Calculated properties

crystal, case, theory, remark, result
α-cristobalite SiO2(101) with 4.9 single silanols per nm², "etch step (*O)2SiF2 + HF(g) + NH3(g) → (*O)SiF3 + *OH + NH3(g) (HF breaking the Si-O back bond, with NH3 as the proton's relay; once the site has reacted with 1 HF), 1.63 nm² cell", transition-state theory on ωB97M-V//r2SCAN+rVV10 with a CCSD(T) cluster correction, r2SCAN+rVV10 missed its lab check on barriers; a higher saddle may lie on the way; the products lie above the transition state, log10(k/s⁻¹) from the adsorbed state at 25 °C 4.8; log10(k/s⁻¹) from the adsorbed state at 250 °C 8.4; log10(k/s⁻¹) from the adsorbed state at 600 °C 10.4
(001)-oriented monoclinic HfO2 after surface hydroxylation (7.6 × 10¹⁴ OH/cm² in bridging sites), "C atom (bonded to 2 C and N) of intact adsorbed aniline, coverage 0.95 per nm²", HSE06 ΔSCF on r2SCAN+rVV10 geometries, not checked against measurements, C 1s CLS (ref. C bonded to N and 2 C in gaseous aniline) -0.20 eV